- initially bare 4H-SiC(11-20), after adsorbing 14.9 H per nm², removal of one surface atom as SiH4(g), 1.07 nm² cell: HSE06//r2SCAN+rVV10 (remark: not checked against measurements; an upper bound) removal energy at the easiest site found, with any ligands taken from the surface 7.60 eV